Computed values

[HSE06] β-SiC, Al incorporated on the Si sublattice (remark: Al_Si(0) may not be converged): μ_spin(q = 0) = 1 μ_B
[r²SCAN] Ta3InO9 [P2_1/m], (001) slab, terminated by 2 O, with In beneath, from the bulk band edges: electron affinity = 4.1 eV
[r²SCAN] BaCaCr2O8 [P-3m1], (10-10) surface, ending in O (out of CrO2) over CrO (out of CrO2) and 2 O: out-of-plane displacement of outer oxygen atoms (positive away from the slab centre) = -0.18 Å
[r²SCAN] ZnTi0.625Ge0.375O3 [R-3], random alloy: heat of mixing = 14.1 meV per atom, regular-solution coefficient of the mixing energy = 0.302 eV per shared site, volumetric mass density = 5.59 g/cc, volume in excess of the Vegard's law prediction = 0.1 %
[r²SCAN+rVV10 with HSE06 band edges] AgRbSe4 [P2_12_12_1], I incorporated on the Se sublattice, site 4a at 0.19 0.86 0.1, in the growth that favours it most: defect formation energy with EF halfway between the VBM and CBM = 1.29 eV
[HSE06] kesterite ZnCu2GeTe4, Mg incorporated on the Cu sublattice, site 2c at 0 0.5 0.25: (+/0) level relative to the valence band maximum = 0.53 eV, donor ionization energy (+/0) = 0.01 eV
[HSE06] V6Fe4Mg3O24 [P-1], (021) slab, terminated by a half-occupied layer of O, with O, O, O, O, a half-occupied layer of O and O beneath, from the bulk band edges: VBM depth below vacuum = 8.9 eV
[r²SCAN] NiBiSe [P2_13], (100) slab, BiSe-terminated, with Ni beneath: mean tensile surface stress (τ11 + τ22)/2 = 1.3 N/m
[r²SCAN+rVV10] Ba4P2O [I4/mmm], (112) surface, ending in half a plane of Ba over Ba, from the bulk band edges: VBM depth below vacuum = 2.3 eV
[r²SCAN+rVV10] Cd4TeSe2S [I-42m], (001) surface, ending in half a plane of Cd over 2 Se, from the bulk band edges: VBM depth below vacuum = 5.6 eV
[r²SCAN with HSE06 band edges] BeGeAs2 [I-42d], Ni on Ge's site: ZPL position for hole capture by a center of charge -2 = 0.94 eV, lattice relaxation energy for hole capture by the -2 charge state = 0.13 eV, average vibrational quantum for hole capture by a center of charge -2 = 26 meV, lower limit of the Huang-Rhys parameter for hole capture at q = -2 = 5.1, classical hole capture barrier from the configuration coordinate diagram (initial charge -2) = 1.22 eV, PL peak position for radiative hole capture by the -2 charge state = 0.81 eV
[r²SCAN+rVV10 with HSE06 band edges] AgCsO [I4/mmm], N incorporated on the O sublattice: ZPL position for hole capture by a center of charge -1 = 2.30 eV, lattice relaxation energy for hole capture by the -1 charge state = 0.34 eV, average vibrational quantum for hole capture by a center of charge -1 = 42 meV, lower limit of the Huang-Rhys parameter for hole capture at q = -1 = 8.1, classical hole capture barrier from the configuration coordinate diagram (initial charge -1) = 2.84 eV, PL peak position for radiative hole capture by the -1 charge state = 1.96 eV
[r²SCAN] Co7Y2 [R-3m], (0001) slab, terminated by a half-occupied layer of Co, with Y beneath: surface energy σ = 1.6 J m⁻²
[r²SCAN with HSE06 band edges] CdBeS2 [Pna21], Be vacancy, in the growth that favours it most (remark: further charges may be stable): E_form at the VBM (q = +4) = 1.25 eV, E_form at the VBM (q = +2) = 0.65 eV, E_form at the VBM (q = 0) = 2.07 eV, E_form at the VBM (q = -1) = 3.35 eV, E_form at the VBM (q = -2) = 4.87 eV
[r²SCAN] Ru3Co [P-6m2], (10-11) slab, Co-terminated, with Ru beneath: vacuum work function = 4.8 eV
[HSE06] rutile SnO2, N incorporated on the O sublattice neighboring Ga incorporated on the Sn sublattice (remark: Ga_Sn–N_O(+3) has rearranged away from the named sites): association energy for EF at midgap (positive = bound) = 1.31 eV
[r²SCAN] Ti3AlC2 [P63/mmc], dilute Cu solute (remark: it replaces Al): enthalpy of solution at saturation = 0.97 eV, ΔV on adding the solute = -0.9 Å³ per solute atom
[HSE06] KNpS2O8 [P-1], (010) slab, O-terminated, with O and K beneath, from the bulk band edges: electron affinity = 1.7 eV
[r²SCAN] trigonal SrGe2, (0001) slab, terminated by a half-occupied layer of Sr, with Ge beneath: out-of-plane displacement of outer strontium atoms (positive away from the slab centre) = -0.33 Å
[HSE06] PtZnBa3O6 [R-3c], antisite Zn on the Ba sublattice: (+/0) level relative to the valence band maximum = 0.34 eV, donor ionization energy (+/0) = 3.97 eV
[r²SCAN with HSE06 band edges] RhSbS3 [Pnma], Rh vacancy defect, in the growth that favours it most (remark: further charges may be stable): E_form at the VBM (q = +1) = 1.92 eV, E_form at the VBM (q = 0) = 2.10 eV, E_form at the VBM (q = -1) = 2.32 eV, E_form at the VBM (q = -2) = 3.13 eV, E_form at the VBM (q = -3) = 3.25 eV
[r²SCAN] Bi4O9B2 [P2_1/c]: NN B–O separation = 1.37 Å, NN Bi–O separation = 2.14 Å
[HSE06] zinc-blende SiGe, H interstitial defect neighboring Sn incorporated on the Ge sublattice, an ordered alloy (remark: Sn_Ge–H_i(+1) can rearrange into a lower defect): metastable (+/0) level relative to the valence band maximum = 0.53 eV, metastable donor ionization energy (+/0) = 0.56 eV
[r²SCAN with HSE06 band edges] GaZn2AgO4 [I-42m], O vacancy defect, in equilibrium with the phases into which the crystal would decompose (remark: further charges may be stable): E_form at the VBM (q = +2) = 0.81 eV, E_form at the VBM (q = 0) = 2.36 eV